First-principles data

Formula, Theory, Shortest C–Cu bond length between adsorbate and surface [Å], Shortest C–Al bond length between adsorbate and surface [Å], Shortest N–Al bond length between adsorbate and surface [Å], Longest C–N bond in the adsorbed species [Å]
CH₃N(CH₂)CH₂ adsorbed on θ-CuAl₂(101) (Al/Cu-terminated), rev-vdW-DF2, 2.02, 2.06, 1.98, 1.50